Computed values

orthorhombic Dy2Pt3Si5 (space group Ibam, #72)
functional: r2SCAN meta-GGA
ΔH_f: -1.0 eV atom⁻¹